With r2SCAN meta-GGA, we obtain for Nb₃AsSe₃ (P6₃/m, hexagonal) an absorption of a small sphere in water (400 to 700 nm) of 15 μm²/μm³ and an absorption of a small sphere in water (700 to 1350 nm) of 5.8 μm²/μm³. With r2SCAN meta-GGA, we obtain for Sc6Zn2CN (Fm-3m) an electrons per atom (filled shells, N 2p) of 4.3 and a band centre from the Fermi level (filled shells, N 2p) of -4.11 eV.